Simulation summary

Formula, Space group, Theory, Result
Bi3IrO7, "P-1, No. 2", r²SCAN, stiffness coefficient c24 12.0 GPa; stiffness coefficient c25 -6.3 GPa; stiffness coefficient c26 -23.9 GPa; stiffness coefficient c34 24.5 GPa; stiffness coefficient c35 14.3 GPa; stiffness coefficient c36 -15.3 GPa
La8Co2Ni, "Cm, No. 8", r²SCAN, mean Bader effective charge QB of La 0.61 e; mean Bader effective charge QB of Co -1.64 e; mean Bader effective charge QB of Ni -1.60 e
C15 TaCo2, -, r²SCAN, 400–700 nm absorption cross section per volume of a sphere in water in the small-particle limit 11 μm²/μm³; 700–1350 nm absorption cross section per volume of a sphere in water in the small-particle limit 3.7 μm²/μm³
HfAu5, "C2/m, No. 12", r²SCAN, E_f -0.30 eV atom⁻¹
CaMgRh, "Pnma, No. 62", r²SCAN, real part of the dielectric function at 633 nm -6.5; ε2 at 633 nm 17
ZnIn, "P2_1/m, No. 11", r²SCAN, real part of the dielectric function at 633 nm -35; ε2 at 633 nm 35
Y4In3Te8, C2/m, r²SCAN+rVV10, n(Y 4d) per atom summed over filled states 1.8; n(In 5s) per atom summed over filled states 1.7; DOS-weighted average of E − EF over occupied In 5s states -3.94 eV; n(In 5p) per atom summed over filled states 1.4; n(Te 5s) per atom summed over filled states 1.7; DOS-weighted average of E − EF over occupied Te 5s states -11.61 eV
Na4CaSi2Se6, "C2, No. 5", r²SCAN shifted to the HSE06 gap, threshold energy for direct absorption of 1 per micrometer 3.72 eV; calculated onset–gap separation (E_onset − E_gap) 0.03 eV; threshold energy for direct absorption of 10 per micrometer 4.10 eV; direct absorption coefficient at 589 nm 0.00 per μm; ideal PCE at 0.5 μm absorber thickness (direct transitions only) 0.5 %
TiIr2Be, "Fm-3m, No. 225", r²SCAN, mean Bader effective charge QB of Ti 1.61 e; mean Bader effective charge QB of Ir -1.60 e; mean Bader effective charge QB of Be 1.59 e
C27H28AsI2PPd, "P1, No. 1", r²SCAN+rVV10, mean Bader effective charge QB of Pd 0.04 e; mean Bader effective charge QB of C -0.13 e; mean Bader effective charge QB of As 0.99 e; mean Bader effective charge QB of P 1.84 e; mean Bader effective charge QB of H 0.05 e; mean Bader effective charge QB of I -0.43 e
CaSc5Ga6, "C2/m, No. 12", r²SCAN, reflectance (λ = 450 nm) 58 %; reflectance (λ = 550 nm) 55 %; reflectance (λ = 633 nm) 54 %; reflectance (λ = 650 nm) 54 %
CaYAu4Zn2, "P4/mmm, No. 123", r²SCAN, hyperbolic window width 0.00 eV; mean imaginary dielectric constant ε₂ due to interband transitions at wavelengths of 800 to 2500 nm 42
BiZnInS4, Imma, r²SCAN, effective mass of electrons 0.24 m_e
SrIr2Zn, "R-3m, No. 166", r²SCAN, imaginary part of the interband dielectric function at 0.5 eV 70; imaginary part of the interband dielectric function at 0.75 eV 66; imaginary part of the interband dielectric function at 1 eV 38; imaginary part of the interband dielectric function at 1.25 eV 17; imaginary part of the interband dielectric function at 1.5 eV 9.5; imaginary part of the interband dielectric function at 2 eV 9.9
Cs6AuBr2Cl3, C2/m, r²SCAN+rVV10, E above hull 54 meV/atom; crystal binding energy relative to isolated atoms 3.14 eV atom⁻¹; calculated density 3.97 g/cm3; ΔHf (incl. SOC) -1.845 eV atom⁻¹
Fe2RhPd, "P4/mmm, No. 123", r²SCAN, real part of the dielectric function at 633 nm -0.67; ε2 at 633 nm 23